At the PET-OMat-S (machine-learned potential) level, Sc4Y4As4Bi3Sb (R3m, #160) shows a shear modulus (Hill average) of 34.82 GPa, a Young's modulus (Hill average) of 88.66 GPa, an elastic constant C11 of 105.6 GPa, an elastic constant C12 of 36.93 GPa, an elastic constant C13 of 50.38 GPa and an elastic constant C33 of 100.1 GPa.